formula, case, functional, remark, result
"fluorinated wurtzite ZnO(10-10), with 11.9 F per nm²", "Cl atom (bonded to 3 Zn of the surface) of reacted TiCl4 (split into Cl3Ti (on F, O and Zn) and Cl (on Zn)), coverage 0.75 per nm²", HSE06 ΔSCF on r²SCAN+rVV10 geometries, "its lab check passed, but had no case like this; the surface is metastable, as it has a lower form; other products may be lower", "core-level Cl 2p3/2 binding energy (from the vacuum level of the adsorbate-free surface, calibrated to one measured line) 206.14 eV"
clean In0.5Ga0.5As(110) surface, "Cl atom (bonded to In of the surface) of reacted HCl (split into Cl (on In) and H (on As)), surface concentration Γ = 0.69 nm⁻²", PBEsol ΔSCF on r²SCAN+rVV10 geometries, "its lab check passed, but had no case like this; the alloy is an ordered stand-in; other products may be lower", "core-level Cl 2p3/2 binding energy (from the vacuum level of the adsorbate-free surface, calibrated to one measured line) 202.39 eV"
bare Al(111), "Cl atom (in Cl4Ta; bonded to Ta, and to Al of the surface; one of 2 alike) of the adsorbed product of the step TaCl5 → TaCl4* + Cl*, coverage 0.91 per nm²", r²SCAN ΔSCF on r²SCAN+rVV10 geometries, "its lab check passed, but had no case like this; the product may have lower forms", "core-level Cl 2p3/2 binding energy (from the Fermi level, calibrated to one measured line) 199.10 eV"
a-HfO2 with F coverage of 6.7 nm⁻², "Cl atom (in Cl5Si2; bonded to Si; one of 4 alike) of reacted Si2Cl6 (split into Cl5FSi2 (with F from the slab, on Hf) and Cl (on Hf)), surface concentration Γ = 0.84 nm⁻²", r²SCAN ΔSCF on r²SCAN+rVV10 geometries, "its lab check passed, but had no case like this; one small patch, and a learned potential made the glass; the surface is metastable, as it has a lower form; other products may be lower", "core-level Cl 2p3/2 binding energy (from the vacuum level of the adsorbate-free surface, calibrated to one measured line) 206.17 eV"
bare α-Al2O3(0001), "Cl atom (in BCl2; bonded to B) of the adsorbed product of the step BCl3 → BCl2* + Cl*, coverage 0.73 per nm²", PBEsol ΔSCF on r²SCAN+rVV10 geometries, "its lab check passed, but had no case like this; the product may have lower forms", "core-level Cl 2p3/2 binding energy (from the vacuum level of the adsorbate-free surface, calibrated to one measured line) 206.72 eV"
"Si0.5Ge0.5(100) with all dimers as OH–Si–Ge–H, alternating in orientation along the row", "Cl atom (in Cl5Si2; bonded to Si; one of 5 alike) of the adsorbed product of the step O-H* + Si2Cl6 → O-Si(SiCl3)Cl2* + HCl (SiCl3 = trichlorosilyl), surface concentration Γ = 0.82 nm⁻²", HSE06 ΔSCF on r²SCAN+rVV10 geometries, "its lab check passed, but had no case like this; one random arrangement of the alloy; the product may have lower forms", "core-level Cl 2p3/2 binding energy (from the vacuum level of the adsorbate-free surface, calibrated to one measured line) 204.89 eV"
AlN(10-10) with one OH on each surface Al atom and one H on each surface N atom, "Cl atom (bonded to B; accepting an H bond from O; one of 3 alike) of intact adsorbed BCl3, surface concentration Γ = 1.08 nm⁻²", HSE06 ΔSCF on r²SCAN+rVV10 geometries, "its lab check passed, but had no case like this; the surface is metastable, as it has a lower form; a bond of the surface opens", "core-level Cl 2p3/2 binding energy (from the vacuum level of the adsorbate-free surface, calibrated to one measured line) 203.35 eV"
clean GaN(10-10) surface, "Cl atom (in AlCl2; bonded to Al) of reacted AlCl3 (split into AlCl2 (on Ga and N) and Cl (on Ga)), surface concentration Γ = 1.01 nm⁻²", PBEsol ΔSCF on r²SCAN+rVV10 geometries, "its lab check passed, but had no case like this; other products may be lower", "core-level Cl 2p3/2 binding energy (from the vacuum level of the adsorbate-free surface, calibrated to one measured line) 204.40 eV"
bare TiN(100), "Cl atom (in Cl4W; bonded to W, and to Ti of the surface; one of 4 alike) of the adsorbed product of the step WCl5 → WCl4* + Cl*, coverage 0.86 per nm²", PBEsol ΔSCF on r²SCAN+rVV10 geometries, "its lab check passed, but had no case like this; may be in another magnetic state; the product may have lower forms", "core-level Cl 2p3/2 binding energy (from the Fermi level, calibrated to one measured line) 199.16 eV"
"hydroxylated monoclinic ZrO2(-111), with 4.5 bridging OH per nm²", "Cl atom (bonded to Si, and to Zr of the surface; accepting an H bond from O) of intact adsorbed Si(nPr)Cl3, coverage 0.75 per nm²", PBEsol ΔSCF on r²SCAN+rVV10 geometries, "its lab check passed, but had no case like this; partly dissociated, with a bond stretched by over 18%; at best metastable, as a reacted form is lower; a bond of the surface opens", "core-level Cl 2p3/2 binding energy (from the vacuum level of the adsorbate-free surface, calibrated to one measured line) 203.65 eV"
α-cristobalite SiO2(101) with 4.9 F per nm², "Cl atom (bonded to Ta; Cl-Ta 2.23 Å) of intact adsorbed TaCl5, coverage 0.61 per nm²", HSE06 ΔSCF on r²SCAN+rVV10 geometries, "its lab check passed, but had no case like this", "core-level Cl 2p3/2 binding energy (from the vacuum level of the adsorbate-free surface, calibrated to one measured line) 206.14 eV"
bare C54-TiSi2(001), "Cl atom (bonded to Ti of the surface; Cl-surface Ti 2.31 Å; one of 2 alike) of reacted GeCl4 (split into Ge (on Si) and 4 × Cl (on Ti)), coverage 0.64 per nm²", PBEsol ΔSCF on r²SCAN+rVV10 geometries, "its lab check passed, but had no case like this; the thin slab distorts; the surface is metastable, as it has a lower form; other products may be lower", "core-level Cl 2p3/2 binding energy (from the Fermi level, calibrated to one measured line) 198.36 eV"
bare W(110), "Cl atom (bonded to Ti, and to W of the surface; one of 4 alike) of intact adsorbed TiCl4, coverage 0.88 per nm²", PBEsol ΔSCF on r²SCAN+rVV10 geometries, "its lab check passed, but had no case like this; at best metastable, as a reacted form is lower", "core-level Cl 2p3/2 binding energy (from the Fermi level, calibrated to one measured line) 198.86 eV"
clean NiAl(110) surface, "Cl atom (bonded to Nb) of intact adsorbed NbCl5, surface concentration Γ = 1.08 nm⁻²", PBEsol ΔSCF on r²SCAN+rVV10 geometries, "its lab check passed, but had no case like this; a charge-transfer final state, so the main line may lie higher", "core-level Cl 2p3/2 binding energy (from the Fermi level, calibrated to one measured line) 197.64 eV"
bare Ta(110), "Cl atom (bonded to Mo, and to 3 Ta of the surface; one of 4 alike) of intact adsorbed MoCl5, coverage 0.81 per nm²", PBEsol ΔSCF on r²SCAN+rVV10 geometries, "its lab check passed, but had no case like this; at best metastable, as a reacted form is lower", "core-level Cl 2p3/2 binding energy (from the Fermi level, calibrated to one measured line) 200.03 eV"
bare (111)-oriented rhodium surface, "Cl atom (bonded to 3 Rh of the surface) of the adsorbed product of the step MoOCl4 → MoOCl3* + Cl*, surface concentration Γ = 1.01 nm⁻²", PBEsol ΔSCF on r²SCAN+rVV10 geometries, "its lab check passed, but had no case like this; the product may have lower forms", "core-level Cl 2p3/2 binding energy (from the Fermi level, calibrated to one measured line) 198.64 eV"
bare Pd(111), "Cl atom (bonded to 3 Pd of the surface; one of 2 alike) of reacted Cl2 (split into 2 × Cl (on Pd)), coverage 0.95 per nm²", PBEsol ΔSCF on r²SCAN+rVV10 geometries, other products may be lower, "core-level Cl 2p3/2 binding energy (from the Fermi level, calibrated to one measured line) 198.16 eV"
bare (111)-oriented copper surface, "Cl atom (bonded to Al; Cl-Al 2.18 Å) of intact adsorbed Al2Cl6, surface concentration Γ = 1.14 nm⁻²", RPBE ΔSCF on r²SCAN+rVV10 geometries, "its lab check passed, but had no case like this; partly dissociated, with a bond stretched by over 18%; at best metastable, as a reacted form is lower", "core-level Cl 2p3/2 binding energy (from the Fermi level, calibrated to one measured line) 198.45 eV"
"hydroxylated MgO(111), with 13.1 bridging OH per nm²", "Cl atom (bonded to Zr; accepting an H bond from O; one of 4 alike) of intact adsorbed ZrCl4, coverage 1.09 per nm²", r²SCAN ΔSCF on r²SCAN+rVV10 geometries, "its lab check passed, but had no case like this", "core-level Cl 2p3/2 binding energy (from the vacuum level of the adsorbate-free surface, calibrated to one measured line) 200.65 eV"
Ir(111) with one fcc-bound O atom per four top-layer Ir atoms (2×2 periodicity), "Cl atom (in Cl3MoO; bonded to Mo; one of 2 alike) of reacted MoOCl4 (split into Cl3MoO (on Ir and O) and Cl (on Ir)), surface concentration Γ = 0.98 nm⁻²", r²SCAN ΔSCF on r²SCAN+rVV10 geometries, "its lab check passed, but had no case like this; other products may be lower", "core-level Cl 2p3/2 binding energy (from the Fermi level, calibrated to one measured line) 197.80 eV"
bare Ge(100) slab with p(2×2) dimer buckling, "Cl atom (bonded to Si; Cl-Si 2.23 Å) of intact adsorbed Si2Cl6, surface concentration Γ = 0.78 nm⁻²", PBEsol ΔSCF on r²SCAN+rVV10 geometries, "its lab check passed, but had no case like this; at best metastable, as a reacted form is lower", "core-level Cl 2p3/2 binding energy (from the vacuum level of the adsorbate-free surface, calibrated to one measured line) 202.86 eV"
"bare CoSi2(111), ending in a Si-Co-Si trilayer", "Cl atom (in Cl2MoO; bonded to Mo, and to Si of the surface) of reacted MoOCl4 (split into Cl2MoO (on Co and Si), Cl (on Si) and Cl (on Co and Si)), coverage 0.91 per nm²", r²SCAN ΔSCF on r²SCAN+rVV10 geometries, "its lab check passed, but had no case like this; other products may be lower", "core-level Cl 2p3/2 binding energy (from the Fermi level, calibrated to one measured line) 198.41 eV"
bare GaAs(110), "Cl atom (in Cl3Ti; bonded to Ti; one of 3 alike) of the adsorbed product of the step TiCl4 → TiCl3* + Cl*, coverage 0.74 per nm²", HSE06 ΔSCF on r²SCAN+rVV10 geometries, "its lab check passed, but had no case like this; the product may have lower forms; less sure, as electrons probably drifted into a level that the hole pulls down", "core-level Cl 2p3/2 binding energy (from the vacuum level of the adsorbate-free surface, calibrated to one measured line) 204.46 eV"
"bare cubic TaN(100), distorted", "Cl atom (bonded to Mo) of intact adsorbed MoOCl4, coverage 0.65 per nm²", r²SCAN ΔSCF on r²SCAN+rVV10 geometries, "its lab check passed, but had no case like this; the thin slab distorts; the surface is metastable, as it has a lower form; partly dissociated, with a bond stretched by over 18%; the slab is probably too thin, so it may be 0.4 eV off; at best metastable, as a reacted form is lower", "core-level Cl 2p3/2 binding energy (from the Fermi level, calibrated to one measured line) 197.09 eV"